| Formula | Symmetry | Theory | Formation energy from the elements [eV atom⁻¹] | expt. |
|---|---|---|---|---|
| WTaRuNi | No. 47 | r2SCAN meta-GGA | -0.10 | - |
| FrKTiCl6 | F-43m | PET-MAD-S 1.6 (machine-learned potential) | -2.14 | - |
| Cs2O8IBr | I-4m2 | r2SCAN meta-GGA | -0.62 | - |
| Ta2Al | No. 189 | DFT (PBEsol) | -0.04 | Ta2Al (P42/mnm): formation enthalpy -34.2 kJ/mol, or -0.118 eV/atom (298 K, Knudsen effusion mass spectrometry) |